Relaxed structures from a DFT study of Sc on Au's site at the 1/2⟨110⟩ 60° dislocation in Au (Fm-3m)

They can include metastable forms and reference structures, such as a clean host or a free molecule. Learned potentials proposed many of the starting structures, and made any amorphous part.

The defect in the dipole's cell (Au629Sc), relaxed in PBEsol with the first 429 atoms held:
630
Lattice="43.9403 0 -0.7218 1.2405 28.2963 0.7132 0 0 8.6613" pbc="T T T"
Au 36.045 0.956 -0.277
Au 20.598 1.246 -0.286
Au 27.482 3.318 -0.309
Au 32.586 3.256 -0.284
Au 22.343 3.484 -0.265
Au 42.462 10.467 -0.264
Au 44.093 12.923 -0.321
Au 37.706 3.279 -0.156
Au 29.203 5.614 -0.243
Au 34.266 5.583 -0.192
Au 24.117 5.735 -0.234
Au 30.933 7.942 -0.177
Au 25.957 8.037 -0.189
Au 40.888 8.031 -0.162
Au 37.557 10.347 -0.157
Au 39.202 12.779 -0.186
Au 40.848 15.215 -0.201
Au 42.473 17.647 -0.219
Au 41.219 1.049 -0.068
Au 39.33 5.637 -0.109
Au 35.922 7.942 -0.146
Au 42.842 3.41 -0.025
Au 3.418 10.666 0.269
Au 1.867 8.208 0.388
Au 1.799 15.387 0.369
Au 20.11 27.293 0.397
Au 40.818 26.998 0.543
Au 42.774 22.468 0.58
Au 0.494 5.775 0.713
Au 44.384 24.811 0.692
Au 2.457 1.239 0.805
Au 4.097 3.591 0.917
Au 7.662 1.351 1.085
Au 30.035 3.273 1.136
Au 18.012 1.334 1.193
Au 12.848 1.4 1.218
Au 35.143 3.259 1.212
Au 24.919 3.391 1.15
Au 19.751 3.582 1.217
Au 31.735 5.588 1.218
Au 26.666 5.664 1.198
Au 21.545 5.822 1.233
Au 5.761 5.899 1.224
Au 43.357 8.107 1.224
Au 40.011 10.398 1.245
Au 41.647 12.837 1.196
Au 43.294 15.285 1.17
Au 38.634 0.983 1.28
Au 9.334 3.659 1.262
Au 14.542 3.7 1.284
Au 36.798 5.597 1.295
Au 16.305 5.97 1.303
Au 33.429 7.931 1.283
Au 28.44 7.978 1.257
Au 38.409 7.977 1.301
Au 23.492 8.119 1.263
Au 18.646 8.322 1.307
Au 41.597 20.023 1.274
Au 43.805 1.14 1.448
Au 40.27 3.332 1.357
Au 41.872 5.698 1.374
Au 11.007 5.981 1.366
Au 9.122 8.33 1.445
Au 13.89 8.419 1.369
Au 20.42 10.669 1.357
Au 15.572 10.831 1.417
Au 10.721 10.801 1.496
Au 12.356 13.234 1.533
Au 17.24 13.196 1.471
Au 18.917 15.545 1.533
Au 4.005 22.616 1.545
Au 2.067 27.171 1.468
Au 5.866 10.718 1.619
Au 7.485 13.149 1.627
Au 9.132 15.587 1.625
Au 14.023 15.634 1.564
Au 10.79 18.008 1.618
Au 15.715 18.008 1.606
Au 7.477 20.34 1.625
Au 12.456 20.394 1.639
Au 9.081 22.722 1.625
Au 5.604 24.982 1.56
Au 7.237 27.334 1.633
Au 4.296 8.295 1.67
Au 4.246 15.476 1.737
Au 5.88 17.917 1.686
Au 2.531 20.204 1.712
Au 17.445 20.357 1.665
Au 14.144 22.739 1.703
Au 10.732 25.063 1.705
Au 0.971 10.565 1.813
Au 2.598 13.026 1.765
Au 0.98 17.745 1.847
Au 15.841 25.058 1.786
Au 12.407 27.382 1.825
Au 17.54 27.356 1.858
Au 41.772 24.726 1.986
Au 43.414 27.073 2.108
Au 1.488 3.501 2.22
Au 3.093 5.848 2.314
Au 5.052 1.319 2.366
Au 36.045 0.956 2.61
Au 20.598 1.246 2.601
Au 10.262 1.38 2.627
Au 27.482 3.318 2.578
Au 32.586 3.256 2.603
Au 22.343 3.484 2.622
Au 6.723 3.623 2.591
Au 29.203 5.614 2.644
Au 42.462 10.467 2.623
Au 44.093 12.923 2.566
Au 44.024 20.101 2.555
Au 15.429 1.388 2.66
Au 37.706 3.279 2.731
Au 11.938 3.695 2.737
Au 17.148 3.66 2.698
Au 34.266 5.583 2.695
Au 24.117 5.735 2.653
Au 18.942 5.908 2.709
Au 30.933 7.942 2.711
Au 35.922 7.942 2.741
Au 25.957 8.037 2.698
Au 40.888 8.031 2.725
Au 21.054 8.219 2.725
Au 37.557 10.347 2.73
Au 39.202 12.779 2.701
Au 40.848 15.215 2.687
Au 42.473 17.647 2.668
Au 41.219 1.049 2.819
Au 39.33 5.637 2.779
Au 8.383 5.939 2.796
Au 13.651 5.997 2.784
Au 11.514 8.386 2.846
Au 16.263 8.397 2.781
Au 22.843 10.556 2.78
Au 17.998 10.77 2.828
Au 42.842 3.41 2.863
Au 13.146 10.839 2.897
Au 19.678 13.114 2.891
Au 14.798 13.238 2.943
Au 1.439 22.538 2.922
Au 3.031 24.902 2.941
Au 6.713 8.3 2.967
Au 8.297 10.752 2.992
Au 9.92 13.196 3.019
Au 11.576 15.624 3.033
Au 16.472 15.608 2.99
Au 18.173 17.963 3.049
Au 6.548 22.679 3.028
Au 4.653 27.264 2.984
Au 5.044 13.1 3.134
Au 6.69 15.538 3.118
Au 8.333 17.971 3.086
Au 13.252 18.023 3.052
Au 4.998 20.283 3.091
Au 9.963 20.378 3.069
Au 14.952 20.387 3.098
Au 11.613 22.74 3.112
Au 8.168 25.039 3.072
Au 3.418 10.666 3.156
Au 3.428 17.845 3.199
Au 16.676 22.719 3.165
Au 18.393 25.019 3.232
Au 13.289 25.069 3.204
Au 9.827 27.364 3.191
Au 1.867 8.208 3.275
Au 1.799 15.387 3.256
Au 20.11 27.293 3.284
Au 14.975 27.384 3.3
Au 40.818 26.998 3.43
Au 42.774 22.468 3.467
Au 0.494 5.775 3.6
Au 44.384 24.811 3.579
Au 2.457 1.239 3.692
Au 4.097 3.591 3.804
Au 7.662 1.351 3.972
Au 30.035 3.273 4.023
Au 24.919 3.391 4.037
Au 18.012 1.334 4.08
Au 12.848 1.4 4.105
Au 35.143 3.259 4.099
Au 19.751 3.582 4.104
Au 9.334 3.659 4.149
Au 31.735 5.588 4.105
Au 26.666 5.664 4.085
Au 21.545 5.822 4.12
Au 5.761 5.899 4.111
Au 28.44 7.978 4.144
Au 43.357 8.107 4.111
Au 40.011 10.398 4.132
Au 41.647 12.837 4.083
Au 43.294 15.285 4.057
Au 38.634 0.983 4.167
Au 40.27 3.332 4.244
Au 14.542 3.7 4.171
Au 36.798 5.597 4.182
Au 16.305 5.97 4.191
Au 33.429 7.931 4.17
Au 38.409 7.977 4.188
Au 23.492 8.119 4.15
Au 18.646 8.322 4.194
Au 20.42 10.669 4.245
Au 41.597 20.023 4.161
Au 43.805 1.14 4.335
Au 41.872 5.698 4.261
Au 11.007 5.981 4.253
Au 9.122 8.33 4.332
Au 13.89 8.419 4.257
Au 15.572 10.831 4.304
Au 10.721 10.801 4.383
Au 12.356 13.234 4.42
Au 17.24 13.196 4.358
Au 18.917 15.545 4.42
Au 4.005 22.616 4.433
Au 5.604 24.982 4.447
Au 2.067 27.171 4.355
Au 5.866 10.718 4.506
Au 7.485 13.149 4.514
Au 9.132 15.587 4.512
Au 14.023 15.634 4.451
Au 10.79 18.008 4.505
Au 15.715 18.008 4.493
Au 7.477 20.34 4.512
Au 12.456 20.394 4.526
Au 9.081 22.722 4.512
Au 7.237 27.334 4.52
Au 4.296 8.295 4.557
Au 4.246 15.476 4.624
Au 5.88 17.917 4.573
Au 2.531 20.204 4.599
Au 17.445 20.357 4.552
Au 14.144 22.739 4.59
Au 10.732 25.063 4.592
Au 0.971 10.565 4.7
Au 2.598 13.026 4.652
Au 0.98 17.745 4.734
Au 15.841 25.058 4.673
Au 12.407 27.382 4.712
Au 17.54 27.356 4.746
Au 41.772 24.726 4.873
Au 43.414 27.073 4.996
Au 1.488 3.501 5.107
Au 3.093 5.848 5.201
Au 5.052 1.319 5.253
Au 44.024 20.101 5.442
Au 36.045 0.956 5.497
Au 20.598 1.246 5.488
Au 10.262 1.38 5.514
Au 15.429 1.388 5.547
Au 27.482 3.318 5.465
Au 32.586 3.256 5.49
Au 22.343 3.484 5.51
Au 6.723 3.623 5.478
Au 29.203 5.614 5.531
Au 24.117 5.735 5.54
Au 42.462 10.467 5.51
Au 44.093 12.923 5.453
Au 37.706 3.279 5.618
Au 11.938 3.695 5.624
Au 17.148 3.66 5.586
Au 34.266 5.583 5.582
Au 18.942 5.908 5.596
Au 30.933 7.942 5.598
Au 35.922 7.942 5.628
Au 25.957 8.037 5.586
Au 40.888 8.031 5.612
Au 21.054 8.219 5.612
Au 37.557 10.347 5.617
Au 39.202 12.779 5.588
Au 40.848 15.215 5.574
Au 42.473 17.647 5.555
Au 41.219 1.049 5.706
Au 39.33 5.637 5.666
Au 8.383 5.94 5.683
Au 13.651 5.997 5.671
Au 11.514 8.386 5.733
Au 16.263 8.397 5.668
Au 22.843 10.556 5.667
Au 17.998 10.77 5.715
Au 42.842 3.41 5.75
Au 13.145 10.839 5.784
Au 19.678 13.114 5.778
Au 14.798 13.238 5.83
Au 1.439 22.538 5.809
Au 3.031 24.902 5.828
Au 6.713 8.3 5.855
Au 8.297 10.752 5.879
Au 9.92 13.196 5.906
Au 11.576 15.624 5.92
Au 16.472 15.608 5.877
Au 13.252 18.023 5.939
Au 18.173 17.963 5.936
Au 6.548 22.679 5.916
Au 4.653 27.264 5.871
Au 3.418 10.666 6.043
Au 5.044 13.1 6.021
Au 6.69 15.538 6.005
Au 8.333 17.971 5.973
Au 4.998 20.283 5.978
Au 9.963 20.378 5.956
Au 14.952 20.387 5.985
Au 11.613 22.74 5.999
Au 8.168 25.039 5.959
Au 1.799 15.387 6.143
Au 3.428 17.845 6.086
Au 16.676 22.719 6.052
Au 18.393 25.019 6.119
Au 13.289 25.069 6.091
Au 9.827 27.364 6.078
Au 1.867 8.208 6.162
Au 20.11 27.293 6.171
Au 14.975 27.384 6.187
Au 40.818 26.998 6.317
Au 42.774 22.468 6.354
Au 0.494 5.775 6.487
Au 44.384 24.811 6.466
Au 2.457 1.239 6.579
Au 4.097 3.591 6.692
Au 7.662 1.351 6.859
Au 30.035 3.273 6.91
Au 24.919 3.391 6.925
Au 43.294 15.285 6.944
Au 18.012 1.334 6.968
Au 12.848 1.4 6.992
Au 35.143 3.259 6.987
Au 19.751 3.582 6.991
Au 9.334 3.659 7.037
Au 31.735 5.588 6.992
Au 26.666 5.664 6.973
Au 21.545 5.822 7.007
Au 5.761 5.899 6.998
Au 28.44 7.978 7.031
Au 23.492 8.119 7.038
Au 43.357 8.107 6.999
Au 40.011 10.398 7.019
Au 41.647 12.837 6.971
Au 41.597 20.023 7.048
Au 38.634 0.983 7.053
Au 40.27 3.332 7.131
Au 14.542 3.7 7.058
Au 36.798 5.597 7.069
Au 41.872 5.698 7.149
Au 11.007 5.981 7.14
Au 16.305 5.97 7.078
Au 33.429 7.931 7.057
Au 38.409 7.977 7.075
Au 18.646 8.322 7.081
Au 13.89 8.419 7.144
Au 20.42 10.669 7.131
Au 43.805 1.14 7.223
Au 9.122 8.33 7.219
Au 15.572 10.831 7.191
Au 17.24 13.196 7.245
Au 2.067 27.171 7.242
Au 10.721 10.801 7.27
Au 12.356 13.234 7.307
Au 18.917 15.545 7.307
Au 14.023 15.634 7.338
Au 4.005 22.616 7.32
Au 5.604 24.982 7.334
Au 4.296 8.295 7.444
Au 5.866 10.718 7.393
Au 7.485 13.149 7.402
Au 9.132 15.587 7.399
Au 10.79 18.008 7.392
Au 15.715 18.008 7.38
Au 7.477 20.34 7.399
Au 12.456 20.394 7.413
Au 17.445 20.357 7.439
Au 9.081 22.722 7.399
Au 7.237 27.334 7.407
Au 2.598 13.026 7.539
Au 4.246 15.476 7.511
Au 5.88 17.917 7.461
Au 2.531 20.204 7.486
Au 14.144 22.739 7.477
Au 10.732 25.063 7.479
Au 0.971 10.565 7.586
Au 0.98 17.745 7.621
Au 15.841 25.058 7.56
Au 12.407 27.382 7.599
Au 17.54 27.356 7.633
Au 41.772 24.726 7.76
Au 43.414 27.073 7.883
Au 1.488 3.502 7.994
Au 5.052 1.319 8.14
Au 3.093 5.848 8.088
Au 44.024 20.101 8.33
Au 10.262 1.38 8.401
Au 15.429 1.388 8.434
Au 6.723 3.623 8.365
Au 11.938 3.695 8.511
Au 17.148 3.66 8.472
Au 18.942 5.908 8.483
Au 21.054 8.219 8.499
Au 8.383 5.939 8.569
Au 13.651 5.997 8.558
Au 11.514 8.386 8.62
Au 16.263 8.397 8.555
Au 22.843 10.556 8.554
Au 17.998 10.77 8.602
Au 6.713 8.3 8.741
Au 13.146 10.839 8.671
Au 19.678 13.114 8.665
Au 14.798 13.238 8.717
Au 1.439 22.538 8.695
Au 3.031 24.902 8.715
Au 8.297 10.752 8.766
Au 9.92 13.196 8.793
Au 11.576 15.624 8.807
Au 16.472 15.608 8.764
Au 13.252 18.023 8.826
Au 18.173 17.963 8.823
Au 9.963 20.378 8.843
Au 6.548 22.679 8.802
Au 8.168 25.039 8.846
Au 4.653 27.264 8.757
Au 5.044 13.1 8.908
Au 6.69 15.538 8.892
Au 8.333 17.971 8.86
Au 4.998 20.283 8.865
Au 14.952 20.387 8.872
Au 11.613 22.74 8.886
Au 16.676 22.719 8.939
Au 3.428 17.845 8.973
Au 18.393 25.019 9.006
Au 13.289 25.069 8.977
Au 9.827 27.364 8.965
Au 14.975 27.384 9.074
Au 30.9 0.942 -0.381
Au 25.761 1.05 -0.359
Au 32.635 10.303 -0.127
Au 27.718 10.379 -0.125
Au 29.417 12.731 -0.064
Au 34.316 12.692 -0.103
Au 35.973 15.119 -0.088
Au 37.602 17.565 -0.063
Au 24.539 12.892 -0.035
Au 31.092 15.094 -0.013
Au 26.218 15.237 0.036
Au 32.76 17.469 0.03
Au 39.187 20.027 -0.034
Au 21.356 15.451 0.074
Au 27.919 17.62 0.101
Au 23.056 17.789 0.144
Au 34.412 19.923 0.075
Sc 29.678 19.96 0.136
Au 32.08 22.293 0.147
Au 37.471 22.383 0.112
Au 24.849 20.125 0.198
Au 19.933 20.301 0.224
Au 26.92 22.433 0.214
Au 33.892 24.597 0.178
Au 28.711 24.691 0.229
Au 21.755 22.604 0.271
Au 39.137 24.698 0.31
Au 23.523 24.859 0.302
Au 30.441 26.947 0.264
Au 35.597 26.931 0.283
Au 25.266 27.102 0.325
Au 33.466 0.94 1.089
Au 28.334 0.982 1.064
Au 23.179 1.145 1.118
Au 30.172 10.324 1.317
Au 35.1 10.311 1.309
Au 25.276 10.456 1.324
Au 36.76 12.73 1.305
Au 38.408 15.167 1.304
Au 40.028 17.599 1.314
Au 31.865 12.691 1.363
Au 26.977 12.804 1.393
Au 22.11 13.006 1.427
Au 33.535 15.078 1.397
Au 35.182 17.51 1.433
Au 28.654 15.157 1.453
Au 23.788 15.342 1.5
Au 30.33 17.517 1.513
Au 36.792 19.989 1.479
Au 34.824 22.33 1.549
Au 25.482 17.68 1.568
Au 20.62 17.886 1.599
Au 32.045 19.876 1.559
Au 27.272 20.026 1.611
Au 29.509 22.369 1.632
Au 31.31 24.627 1.645
Au 36.517 24.654 1.643
Au 22.401 20.221 1.659
Au 40.103 22.426 1.667
Au 24.32 22.517 1.69
Au 19.21 22.674 1.725
Au 26.108 24.767 1.706
Au 33.022 26.919 1.697
Au 27.853 27.014 1.732
Au 20.951 24.95 1.774
Au 38.2 26.966 1.821
Au 22.684 27.201 1.807
Au 30.902 0.943 2.505
Au 25.757 1.059 2.523
Au 32.636 10.298 2.758
Au 27.717 10.378 2.762
Au 29.416 12.73 2.823
Au 34.316 12.691 2.784
Au 35.974 15.116 2.799
Au 37.603 17.564 2.824
Au 39.197 20.026 2.846
Au 24.542 12.896 2.852
Au 31.096 15.074 2.88
Au 26.221 15.237 2.923
Au 32.759 17.465 2.924
Au 21.355 15.451 2.961
Au 27.904 17.58 2.992
Au 23.055 17.788 3.03
Au 29.666 19.949 3.001
Au 34.432 19.922 2.978
Au 32.208 22.325 3.031
Au 37.479 22.384 2.997
Au 24.83 20.125 3.096
Au 19.922 20.299 3.106
Au 26.901 22.44 3.103
Au 33.921 24.623 3.065
Au 28.696 24.708 3.13
Au 30.442 26.949 3.149
Au 21.752 22.604 3.158
Au 39.142 24.699 3.197
Au 23.52 24.861 3.188
Au 35.603 26.938 3.169
Au 25.263 27.105 3.211
Au 33.467 0.941 3.977
Au 28.337 0.98 3.952
Au 23.179 1.147 4.006
Au 30.171 10.323 4.204
Au 35.1 10.309 4.196
Au 25.274 10.455 4.211
Au 36.761 12.728 4.192
Au 38.409 15.167 4.192
Au 40.03 17.6 4.2
Au 31.869 12.671 4.253
Au 26.976 12.801 4.281
Au 22.11 13.006 4.314
Au 28.657 15.148 4.344
Au 33.537 15.074 4.286
Au 35.183 17.507 4.319
Au 23.789 15.341 4.387
Au 30.332 17.508 4.399
Au 32.035 19.898 4.442
Au 36.823 19.988 4.365
Au 34.856 22.341 4.44
Au 25.48 17.683 4.456
Au 20.621 17.885 4.487
Au 27.269 20.032 4.499
Au 22.371 20.22 4.547
Au 29.537 22.376 4.508
Au 31.314 24.629 4.528
Au 36.531 24.661 4.531
Au 40.108 22.425 4.555
Au 24.312 22.521 4.577
Au 19.206 22.672 4.612
Au 26.103 24.774 4.594
Au 33.022 26.922 4.586
Au 27.839 27.04 4.619
Au 20.95 24.95 4.662
Au 38.205 26.969 4.709
Au 22.684 27.201 4.695
Au 30.902 0.942 5.394
Au 25.758 1.057 5.42
Au 27.717 10.377 5.65
Au 32.636 10.295 5.651
Au 29.417 12.728 5.712
Au 34.316 12.69 5.672
Au 24.542 12.896 5.74
Au 35.975 15.116 5.687
Au 37.604 17.565 5.711
Au 39.198 20.028 5.746
Au 31.095 15.083 5.757
Au 26.221 15.239 5.81
Au 21.356 15.451 5.849
Au 32.757 17.473 5.804
Au 34.431 19.922 5.833
Au 27.905 17.582 5.868
Au 23.055 17.789 5.92
Au 29.659 19.957 5.94
Au 32.208 22.328 5.912
Au 37.478 22.385 5.887
Au 24.826 20.124 5.959
Au 19.923 20.3 6.004
Au 26.894 22.443 5.979
Au 21.752 22.604 6.045
Au 33.923 24.624 5.954
Au 28.695 24.711 5.989
Au 30.442 26.947 6.039
Au 39.141 24.7 6.086
Au 23.522 24.86 6.077
Au 35.604 26.938 6.058
Au 25.264 27.103 6.1
Au 28.334 0.981 6.839
Au 33.467 0.939 6.865
Au 23.18 1.144 6.892
Au 30.172 10.324 7.093
Au 35.1 10.311 7.083
Au 25.275 10.456 7.098
Au 31.865 12.691 7.138
Au 36.76 12.73 7.08
Au 38.408 15.167 7.079
Au 40.028 17.6 7.088
Au 26.976 12.804 7.169
Au 22.11 13.006 7.201
Au 33.535 15.08 7.171
Au 28.654 15.155 7.234
Au 35.182 17.511 7.204
Au 23.789 15.343 7.274
Au 30.328 17.522 7.289
Au 25.484 17.683 7.344
Au 32.045 19.89 7.323
Au 36.792 19.99 7.253
Au 34.828 22.332 7.331
Au 20.62 17.886 7.375
Au 27.269 20.035 7.385
Au 22.401 20.222 7.434
Au 29.501 22.372 7.383
Au 40.102 22.424 7.442
Au 31.308 24.624 7.411
Au 36.517 24.655 7.42
Au 24.318 22.517 7.466
Au 19.21 22.674 7.499
Au 26.107 24.765 7.486
Au 20.951 24.95 7.549
Au 33.021 26.917 7.475
Au 27.852 27.013 7.507
Au 38.199 26.966 7.597
Au 22.684 27.201 7.582
